{"formula": "AlGa2", "sg": "P4/mmm, #123", "case": "substitutional In impurity at the Ga site, 1 in 36", "xc": "r2SCAN", "substitution energy E_sub [eV]": 0.22}
{"formula": "Nb5Si3 (pentaniobium trisilicide)", "sg": "P6_3/mcm, #193", "case": "substitutional Sb impurity at the Si site, 1 in 12", "xc": "PBEsol", "substitution energy E_sub [eV]": 1.46}
{"formula": "Sr2IrAuC", "sg": "P4/mmm", "case": "P substituting for C, 1 in 6", "xc": "r2SCAN+SOC", "remark": "doubtful: it includes the strain energy of another functional's geometry", "substitution energy E_sub [eV]": -0.94}
{"formula": "cubic CaSiO3 perovskite", "sg": "Pm-3m", "case": "W substituting for Ca, 1 in 8", "xc": "PBEsol", "substitution energy E_sub [eV]": 11.72}
{"formula": "MnCo2Al", "sg": "Fm-3m", "case": "Fe substituting for Al, 1 in 8", "xc": "MACE-MPA-0 (machine-learned potential)", "substitution energy E_sub [eV]": 1.74}
{"formula": "Hg4Se2Te5Zn3", "sg": "Cm, #8", "case": "substitutional In impurity at the Hg site (site 3 of 4), 1 in 12", "xc": "r2SCAN", "substitution energy E_sub [eV]": -0.23}
{"formula": "Ag3Ga8Y3", "sg": "C2/m, #12", "case": "substitutional Zr impurity at the Y site (17-fold site), 1 in 6", "xc": "HSE06", "remark": "doubtful: it includes the strain energy of another functional's geometry", "substitution energy E_sub [eV]": 1.27}
{"formula": "AlLa2O6Sc", "sg": "P2_1/c, #14", "case": "substitutional Lu impurity at the Sc site, 1 in 4", "xc": "HSE06", "remark": "doubtful: it includes the strain energy of another functional's geometry", "substitution energy E_sub [eV]": 0.89}
{"formula": "MoNb2P5Ta2", "sg": "P-6m2, #187", "case": "substitutional Bi impurity at the Ta site, 1 in 6", "xc": "PET-MAD-S 1.6 (machine-learned potential)", "substitution energy E_sub [eV]": 4.96}
{"formula": "SrHfO3 (strontium hafnate)", "sg": "Pnma, #62", "case": "substitutional Bi impurity at the Hf site, 1 in 8", "xc": "r2SCAN+D3(BJ)", "remark": "doubtful: it includes the strain energy of another functional's geometry", "substitution energy E_sub [eV]": 9.14}
{"formula": "orthorhombic germanium monoselenide", "case": "substitutional Si impurity at the Ge site, 1 in 16", "xc": "r2SCAN+rVV10", "substitution energy E_sub [eV]": 0.47}
{"formula": "C3Hf2Zr2", "sg": "P-1, #2", "case": "substitutional O impurity at the C site (next to 3 Hf and 3 Zr), 1 in 12", "xc": "HSE06", "remark": "doubtful: it includes the strain energy of another functional's geometry", "substitution energy E_sub [eV]": -3.27}